First-principles data

r2SCAN run on La3Pt2Ga3 in P-62m (remark: elastically unstable) finished: crystallographic density D_x = 8.76 g/cm³
r2SCAN run on ZrMoC2 in R-3m finished: d_NN(Mo–C) = 2.21 Å, d_NN(Zr–C) = 2.30 Å